## Im-3m Mo(110) on I4/mcm CuAl2(211)
r2SCAN+rVV10 results
work of separation: 3.86 J/m²
shortest distance across: 2.45 Å
contact potential: 0.440 eV

## trigonal MgI2 (0001) on top of trigonal Te (10-10), lattice match 2
r2SCAN+rVV10 results
work of separation: 0.176 J/m²
shortest distance across: 3.76 Å
interface dipole: -0.123 eV

## hexagonal GaN (11-20) on top of M-NdNbO4 (010)
r2SCAN+rVV10 results
work of separation: 1.91 J/m²
shortest distance across: 1.91 Å
interface dipole: 0.280 eV

## R-3c Cr2O3(0001) on R-3c Ga2O3(0001)
r2SCAN+rVV10 results
work of separation: 3.44 J/m²
shortest distance across: 2.03 Å
interface dipole: -0.200 eV